DFT results

Hf3O12Sc4 [P-1] by r2SCAN -> ε_∞ 4.47, ε_ion 19.1, optical index n 2.11, Δn 0.032, R (below E_g) 0.128, electronic polarizability 28.2 Å³ per formula unit
InGeWO6 [P42nm] by r2SCAN+U and HSE06 -> ε_∞ 4.81, ε_ion 17.3, optical index n 2.19, Δn 0.152, R (below E_g) 0.140, electronic polarizability 13.3 Å³ per formula unit